DFT results

hexagonal CoPdGe in P-62m, neutral Co-on-Ge antisite defect (next to 3 Co, 2 Ge and 6 Pd), 27-atom host supercell; HSE06 (remark: not the ground state); DOS within ~0.4 eV of EF: 0.264 states/eV per atom; spin polarization around the Fermi energy: -19.85 %; net spin magnetization integrated over the cell: 18.22 Bohr magnetons; largest local spin magnetic moment μ_spin: 2.038 Bohr magnetons
triclinic Ag2Ni3Rh in P1; HSE12s (remark: doubtful: the cells may differ in a second way, such as a distortion that only some of them made, so their differences needn't come from the stated change); DOS within ~0.4 eV of EF: 0.253 states/eV per atom; spin polarization around the Fermi energy: -13.79 %; largest local spin magnetic moment μ_spin: 1.059 Bohr magnetons
TiNbW2N4 in Amm2, neutral W vacancy (site 1 of 2), 24-atom cell; WC; DOS within ~0.4 eV of EF: 0.257 states/eV per atom
Sc5Ga3 in C2/m, Y substituting for Sc (site 3 of 4), 1 in 20; r2SCAN; DOS within ~0.4 eV of EF: 0.790 states/eV per atom
tetragonal Al5Rh4Ir in P4/mmm, neutral Al-on-Ir antisite defect, 40-atom host supercell; BEEF-vdW; DOS within ~0.4 eV of EF: 0.356 states/eV per atom
rhombohedral AlPdSrBa in R3m, In replacing Al, 1 out of 7; PBEsol; DOS within ~0.4 eV of EF: 0.889 states/eV per atom
trigonal YSb4Te7 in P-3m1; r²SCAN+rVV10; DOS within ~0.4 eV of EF: 0.387 states/eV per atom
tetragonal Mo5VTi2 in I4/mmm, neutral Mo-on-vanadium antisite defect, 32-atom host supercell; HSEsol; DOS within ~0.4 eV of EF: 0.842 states/eV per atom
cubic GaY3N in Pm-3m; optB88-vdW; DOS within ~0.4 eV of EF: 0.393 states/eV per atom
cubic AlSr3O in Pm-3m, neutral O vacancy, 40-atom host supercell; optB88-vdW; DOS within ~0.4 eV of EF: 0.729 states/eV per atom
BaCa2Au2 in Cmc21; BLYP; DOS within ~0.4 eV of EF: 0.689 states/eV per atom
orthorhombic Al4CuNiCo2 in Pmm2; r²SCAN+SOC; DOS within ~0.4 eV of EF: 0.382 states/eV per atom
monoclinic Cu2GeTe3 in Cm, Mg replacing Cu, 1 out of 10; LDA; DOS within ~0.4 eV of EF: 0.268 states/eV per atom
tetragonal SnAg3Ba in I4mm, Cu replacing Ag (5-fold site), 1 out of 15; PBEsol; DOS within ~0.4 eV of EF: 0.442 states/eV per atom
Cu4Sn3Bi in Pmm2; LDA; DOS within ~0.4 eV of EF: 0.357 states/eV per atom
tetragonal RhIr9Nb2 in P4/mmm, neutral Ir vacancy (site 4 of 4), 48-atom host supercell; optPBE-vdW; DOS within ~0.4 eV of EF: 0.830 states/eV per atom
triclinic Pt3Pd3Y2Si in P1; HSE06; DOS within ~0.4 eV of EF: 0.238 states/eV per atom
YCuIn5 in P4/mmm, neutral Y vacancy, 28-atom cell; HSE06; DOS within ~0.4 eV of EF: 0.402 states/eV per atom
tetragonal Ti5Se4 in I4/m, Y replacing Ti (12-fold site), 1 out of 15; r2SCAN; DOS within ~0.4 eV of EF: 0.787 states/eV per atom
trigonal Cu5Ag4 in P3m1; r2SCAN; DOS within ~0.4 eV of EF: 0.275 states/eV per atom
Sr2LaFe3O9 in P-3m1; PBEsol; DOS within ~0.4 eV of EF: 0.329 states/eV per atom; spin polarization around the Fermi energy: -49.69 %; largest local spin magnetic moment μ_spin: 2.615 Bohr magnetons; vs observed: Sr2LaFe3O9 (phase not stated): ordered moment = 2.8 μB (for Fe, Fe5+ site, charge-ordered state, approximate, neutron diffraction)
rhombohedral AuPd2RhBa6 in R3, neutral Pd vacancy (next to 6 Ba and 1 Rh), 30-atom host supercell; PBEsol; DOS within ~0.4 eV of EF: 0.639 states/eV per atom
rhombohedral SnNiCuAg in R-3m, neutral Sn vacancy (next to 2 Cu and 6 Ni), 32-atom host supercell; LDA; DOS within ~0.4 eV of EF: 0.443 states/eV per atom
WPtCu in P4/nmm; PBEsol; DOS within ~0.4 eV of EF: 0.401 states/eV per atom